compound	system	functional	remark	NQCC C_Q for ¹⁷O [MHz]
low-density amorphous structure of InGaZnO4 at 5.53 grams per cubic centimetre	O atom (bonded to 1 In and 2 Ga; to 1 In, 2 Ga and 1 Zn without the defect; 3.42 Å from the defect) at an O vacancy (charge 0; the missing O was bonded to 2 In and 1 Ga; nearest metals Ga at 1.2 Å, In at 1.8 Å, In at 2.6 Å, Ga at 3.3 Å and Zn at 3.6 Å)	LAK on r²SCAN geometries	such values missed their lab check; a learned potential made the glass	5.46